compound  symmetry  case  method  remark  result
3C polytype of SiC (F-43m) in which zinc substitutes for 1.56% of the carbon atoms (7.6×10²⁰ dopants per cm³)  -  periodic array of neutral dopants, at the undoped r2SCAN lattice, no spin-orbit coupling  LAK on r2SCAN geometries  not checked against measurements  doping-induced shift of the lowest level of the split conduction band edge (minority spin) -0.047 eV; spectral weight of the lowest minority-spin CBM-derived level 32 %; shift of the second-lowest minority-spin CBM-derived level upon doping 0.078 eV; minority-spin spectral weight of the second-lowest level of the split conduction band edge 65 %
an extra Rh atom in amorphous Hf2Si2O5N2  -  charge 0, mean over cells  DFT-r2SCAN  not checked against measurements; a learned potential made the glass  activation barrier for moving 10 Å from the ground-state site 1.92 eV
ZrHfO4  P-1  rhodium substitutional on zirconium (RhZr), an ordered alloy  r2SCAN with HSE06 band edges  such peaks were too low in GaN  luminescence band maximum for radiative capture of an electron by the defect with charge 0 2.64 eV
H_i near the interfaces of the HfO2/SiO2/Si(001) stack  -  1.4 Å into the amorphous SiO2 from interface 1, the upper (001) face of Si against SiO2, bonded to 2 Si at charge +1, bonded to 1 Si at charge -1  DFT-HSE06  one site in one model; its rebonding leaves an atom further out short of a bond; this method missed its lab check  vertical CTL (0 → -1) referenced to the Si VBM 1.16 eV; E_relax after vertical transition (0 → -1) 0.32 eV; mass-weighted atomic displacement on charge capture or emission, ΔQ (0/-1) 2.8 amu^½ Å
N2O adsorbed on the Mo(110) surface precovered with 8.9 × 10^14 Cl atoms/cm²  -  1.12 nm² cell  rev-vdW-DF2  this method missed its lab check on clean surfaces; the layer rearranges into a higher form than its reference, and a lower one may exist; an adsorbed state may be short-lived  adsorbate binding energy (negative = attractive) -1.04 eV
HfO2  Pca21  Al on Hf's site next to Ta on Hf's site, charge +1, spin 1/2, about C1 symmetry  r2SCAN on HSE06 geometries  the electron may be partly the host's own  summed spin population Σρ(Al) -0.01 electrons; summed spin population Σρ(Hf) -0.02 electrons; summed spin population Σρ(O) 1.03 electrons; summed spin population Σρ(Ta) 0.00 electrons
first saddle point for aqueous F⁻ etching of the Si-N bond of Si(NH2)2(OH)-NHSiH3, modelling silicon nitride  -  2 further explicit waters, etchant at 1 mol/L, associative path; at this point: Si-F forms  ωB97M-V/SMD//B3LYP-D4  -  Si-N Wiberg bond order (bond to the leaving group) 0.74; IAO charge on the central Si atom 1.77 e; IAO charge on the leaving N -1.19 e; Wiberg bond index (WBI) for the incipient Si–F bond 0.21
La at the Mo(001)/TiN(001) coincidence interface  -  one solute atom per 0.79 nm², matched at 8:9 surface cells, rotated by 45°, TiN strained by -0.7% and -0.7%  DFT-PBEsol  the same calculation in r2SCAN missed its lab check; an idealized interface, with no sites tried inside the TiN  Rice-Wang ΔW_sep per solute, solute retained on the cleaved Mo surface (< 0 embrittling) -2.13 eV
thermal-mode ALD of CoSi2, step 1 Co2(CO)8, step 2 SiH2I2, on the CoSi2(110) growth surface with both Co and Si in the terminating layer  -  doses: 10 Pa for 2 s then 100 Pa for 10 s, with 5 s purges  a mean-field microkinetic model on RPBE//rev-vdW-DF2 (worse than guessing on published processes)  this model missed its lab check; growth from the precursor alone may be false; the model has no sink for the precursor's carbon, so any that stays limits growth; unlimited, CVD-like growth from an endless supply of gas, off the film's composition  net number of Co atoms deposited per unit area per cycle at 400 °C 0.93 atoms/nm²; net number of Si atoms deposited per unit area per cycle at 400 °C 0.00 atoms/nm²
SiClF3* → SiF3* + Cl* on Si-terminated HfSi(210) (b < c < a)  -  -  harmonic transition-state theory on RPBE//rev-vdW-DF2  the reactant is unbound in this method, so this means little  log₁₀ of the forward rate constant kf (s⁻¹) at 200 °C 8.1; log₁₀ of the forward rate constant kf (s⁻¹) at 300 °C 8.8; log₁₀ of the forward rate constant kf (s⁻¹) at 400 °C 9.3
4H-SiC  P6_3mc  hydrogen at an interstitial site next to a phosphorus substitutional on carbon (H(i)–P(C)), on the hexagonal site of C, net spin 0 μB at charge +2 and 1 μB at charge +1, in a metastable form at charge +2  DFT-r2SCAN  one charge is never the lowest (negative U); the pair isn't bound at some charges; such values missed their lab check  energy released on relaxing charge state +2 from the equilibrium geometry of charge state +1 to its own 1.53 eV
Mo on the Al site at the coincidence interface between RuAl(110) and O-terminated α-quartz SiO2(0001)  -  one solute atom per 1.26 nm², matched at 10:6 surface cells, rotated by 0°, SiO2 strained by 1.1% and -1%  RPBE  not checked against measurements; an idealized interface, with no sites tried inside the SiO2; the partner has distorted; the host has moments that may be an artifact; the interface was relaxed in a higher electronic state  E_seg at the most stable segregation site, relative to a substitutional site in bulk RuAl (negative if bound) 0.42 eV
OH-terminated α-cristobalite SiO2(101) bearing 4.9 single Si–OH groups per square nanometer  -  surface O atom (bonded to Si, and to Mo of the adsorbate; 0.3 Å below the adsorbate-free surface's top heavy atom) beside the adsorbed product of the step O-MoCl4* + H2O2 → O-MoCl3(OOH)* + HCl (earlier: MoCl5 binds at O-H and loses Cl as HCl), coverage 0.61 per nm²  r2SCAN on r2SCAN+rVV10 geometries  the product may have lower forms  O Bader charge (ground state) -1.26 e; Q_Bader of O (final state, incl. core-hole charge) -0.79 e
fluorinated wurtzite ZnO(10-10) (F coverage 11.9 nm⁻²)  -  surface O atom (bonded to 4 Zn; 1.6 Å below the adsorbate-free surface's top heavy atom) beside intact adsorbed aniline, coverage 0.75 per nm²  r2SCAN+rVV10  the surface is metastable, as it has a lower form; a bond of the surface opens  length of the shortest oxygen–zinc bond 1.87 Å; max. O-Zn bond distance 2.23 Å
additional He atom in a-MoN  -  mean over cells  DFT-r2SCAN  not checked against measurements; an unconverged hop may be higher; the chain of hops may not join up in DFT; a lower path may have been missed; a learned potential made the glass  zero-point correction to the activation energy of permeation (from He gas) 0.11 eV; ZPE correction to the diffusion activation energy 0.02 eV
alpha-GaN  -  beryllium substitutional on gallium next to a beryllium substitutional on gallium (BeGa–BeGa), charge -1, spin 1/2, about Cs symmetry, nucleus: N with 1 Be at 1.77 Å and 2 Ga at 1.94 Å, with the most spin  r2SCAN on HSE06 geometries  -  ¹⁴N quadrupole coupling constant e²qQ/h 4.50 MHz; spin-up minus spin-down electron count in the atom's Voronoi cell 0.788 electrons
bare Co(0001)  -  O atom (in C11H10Co2O5; bonded to C; O-C 1.14 Å) of the adsorbed product of the step CCTBA → CO* + C11H10Co2O5* (CCTBA dissociates at its Co-C bond), coverage 1.19 per nm²  r2SCAN+rVV10  the product may have lower forms  perpendicular height above the outermost heavy atom of the adsorbate-free substrate 4.3 Å
(111) face of bare iridium  -  ordered monolayer of the thiol C11H24S (R-SH → RS* + ½ H2, R = undecyl)  rev-vdW-DF2  this kind of calculation missed its lab check  surface coverage that minimizes the energy per molecule (out of 3.93, 4.49 and 5.24) 3.93 molecules/nm²
an extra Zr atom in hydrogenated amorphous silicon nitride (SiN:H) with 20% H  -  charge +2, mean over cells' lowest sites  DFT-r2SCAN  this method missed its lab check; the glass is a bond-switching model  first-neighbour distance of the Zr atom 1.92 Å
hydrogen-terminated silicon (100)-(2×1) with one hydrogen atom at each end of every dimer  -  band of the C-C stretch of CH bonded to two C and Ru (mixed with the bend of CH bonded to two C and Ru; the 2nd highest in wavenumber of 3 such; one mode per cell) at the reacting site after the step Si-H* + Ru(EtCp)(dmpd) → Si-Ru(EtCp)* + Hdmpd (dmpd = 2,4-dimethylpentadienyl), 1.2 nm² cell  r2SCAN+rVV10  the product may have lower forms  harmonic wavenumber 1423 1/cm
zincblende GeSi  -  iridium substitutional on germanium (IrGe), ordered model, neutral, 1 unpaired electron  PBEsol (partly with r2SCAN force constants) + T-matrix and Boltzmann transport  the same calculation in r2SCAN missed its lab check; leaves out scattering by the defect's spin or reorientation; from a small supercell, whose images affect the defect strongly; the real, disordered material conducts heat much less well  critical defect concentration for a 10% drop in κL at room temperature 7.4e+17 cm⁻³; critical defect concentration for a 50% drop in κL at room temperature 2.2e+19 cm⁻³
amorphous SiO2 with one OH group per six Si atoms (Si36O75H6 model)  -  one Cl2 molecule, at one cell's bottleneck, in a ring of 10 Si and 10 O atoms, centred 1.65 Å from the nearest atom of the undisturbed glass, closest contact Cl to H 2.58 Å, at the transition state  r2SCAN+rVV10  the glass is a bond-switching model  net AIM charge on the molecule 0.02 e; molecular bond distance d_mol 1.971 Å; greatest distance moved by any atom of the glass 2.94 Å; host strain energy 1.05 eV; locked-in strain energy following removal of the guest species 0.35 eV
cubic W  Pm-3n  vacancy-assisted potassium migration, on W's site, paired with a vacancy of W  DFT-r2SCAN  -  net atomic charge of K from Bader analysis, lowest-energy state 0.54 e; local magnetic moment on K in the most stable configuration 0 μ_B; relaxation volume in the lowest-energy state -0.4 Å³; d_min(K-W) in the lowest-energy configuration 2.67 Å
amorphous mixed oxide of indium, gallium and zinc in the atomic proportions 1:3:2  -  O atom (bonded to 1 In, 1 Ga and 2 Zn; 2.83 Å from the defect) at an O vacancy (charge +2; the missing O was bonded to 2 In and 1 Ga; nearest metals In at 2.2 Å, Ga at 2.8 Å, In at 3.0 Å, Zn at 3.2 Å and Ga at 3.3 Å)  DFT-r2SCAN  not checked against measurements; a learned potential made the glass; without the cell's charged background, about 0.2 eV higher per unit of positive charge; with the core hole its sign may differ  O 1s XPS binding energy shift (initial-state approximation) referenced to the mean of all O sites in the defect-free film 0.91 eV; ΔEB(O 1s, initial state) with respect to the same site in the defect-free cell 0.44 eV
rutile SnO2  -  molybdenum substitutional on tin (MoSn), charge +1, spin 1/2, about D2h symmetry, nucleus: O with 1 Mo at 1.99 Å and 2 Sn at 2.10 to 2.11 Å, 1.99 Å from the atom with the most spin, mean of 4 alike  DFT-HSE06  -  ¹⁷O hyperfine coupling (Axx + Ayy + Azz)/3 3.25 MHz; ¹⁷O dipolar hyperfine coupling T (A∥ = a_iso + 2T) -3.50 MHz; ¹⁷O quadrupolar coupling constant CQ 3.77 MHz; EFG asymmetry parameter η 0.21; spin-up minus spin-down electron count in the atom's Voronoi cell 0.024 electrons; s-orbital spin population in the atom's PAW sphere -0.001 electrons
anatase TiO2 co-doped with 1 Gd and 1 Ta on Ti sites per 16 formula units  -  lowest arrangement found, stress-free, space group P1, the ideal anatase cell's axes a ≤ b  r2SCAN+rVV10  not checked against measurements  lattice constant a 3.806 Å; b lattice parameter 3.810 Å; lattice parameter c 9.748 Å; volume per f.u. 35.33 Å³; largest departure of a unit-cell angle from 90° 0.5 degrees
first transition state in the aqueous cleavage of the Si-O bond of Si(OH)2-O in the ring Si(OH)2O(SiH2O) (a cluster model of strained SiO2) by H3PO4 with H3O⁺  -  3 further explicit waters, etchant at 1 mol/L, its parts already together, associative path; at this point: Si-O forms  B3LYP-D4/C-PCM  -  d(Si–O) for the bond to the leaving group 1.687 Å; abs(ν_imag) 66 1/cm; forming Si–O bond distance 2.517 Å; forming bond–leaving group bond angle 81 degrees
amorphous mixed oxide of indium, gallium and zinc in the atomic proportions 5:1:6  -  O atom (neighbours Zn at 1.95 Å (which has 4 O), Zn at 1.98 Å (4 O), In at 2.13 Å (5 O), Zn at 2.21 Å (4 O); 2.35 Å from the defect) at an O vacancy (charge +2; the missing O was bonded to 2 In and 2 Zn; nearest metals In at 2.2 Å, Zn at 2.5 Å, Zn at 2.5 Å, Zn at 2.9 Å and Zn at 3.2 Å)  r2SCAN with half a core hole  such values missed their lab check; a learned potential made the glass; includes a lasting rearrangement of the glass  O K-edge onset energy relative to that of the same atom in the defect-free cell -0.56 eV; E_centroid(with defect) − E_centroid(without defect) for the same atom's O K-edge absorption -0.61 eV
RuSi  Pm-3m  under a constant hydrostatic pressure of 4 GPa, in tension along [111], other stresses relaxed, stress and strain counted from the hydrostatic state  RPBE  -  tensile Cauchy stress σ at a strain of 1% 1.95 GPa; tensile Cauchy stress σ at a strain of 2.5% 4.88 GPa; tensile Cauchy stress σ at a strain of 5% 9.19 GPa; tensile Cauchy stress σ at a strain of 7.5% 12.7 GPa
amorphous In-Ga-Zn oxide (In:Ga:Zn = 1:4:1)  -  O atom (bonded to 3 Ga and 1 Zn; 2.94 Å from the defect) at an O vacancy holding one H (charge -1; as H on metal; the missing O was bonded to 2 Ga and 1 Zn; nearest metals Ga at 1.5 Å, Ga at 1.5 Å, Zn at 2.1 Å, Zn at 3.5 Å and Zn at 3.6 Å)  DFT-r2SCAN  such values missed their lab check; a learned potential made the glass; metals trap two of the electrons, and in HSE06 such forms are almost never as stable as charge +1  ¹⁷O quadrupole coupling constant (C_Q) -2.30 MHz; EFG asymmetry parameter η 0.49
O vacancy near the interface of amorphous Al2O3 on monolayer MoS2  -  1.5 Å into the amorphous Al2O3 from interface 1, at a site bonded to 3 Al  HISS  one site in one model; shallow levels aren't counted; includes a wider rearrangement of the stack; a lower structure may be missing  equilibrium defect charge for any Fermi-level position within the band gap of monolayer MoS2 2 e
the aqueous oxidation of the Si-Si bond of Si(SiH3)F2-SiH3 (a cluster model of silicon) by HO2⁻  -  4 further explicit waters, etchant at 1 mol/L, multistep oxidation  PBE0-D3(BJ)/SMD//B3LYP-D4  this method missed its lab check; no saddle was found, so a constrained structure stands in for it; in ωB97M-V/SMD it lies below a neighboring minimum, so is no barrier from that side  ΔG‡(TS1) vs. separated reactants (Si–O formation, 25 °C) 24.5 kJ mol⁻¹